First-principles data

crystal  space group  case  method  result
FeCo₈Ni₃  No. 162  neutral Fe-on-Ni antisite (site 1 of 2), periodic cell with 36 atoms  PBEsol  electronic DOS in a window of about ±0.4 eV centered on the Fermi energy 1.069 states/eV per atom; DOS spin polarization near E_F -53.05 %; M_tot per cell 54.11 Bohr magnetons; maximum site-projected spin moment 2.561 Bohr magnetons
Ti6Sn2O  Fm-3m  (111) surface, 4.8 Å film  r2SCAN+D3(BJ)  electronic DOS in a window of about ±0.2 eV centered on the Fermi energy 1.137 states/eV per atom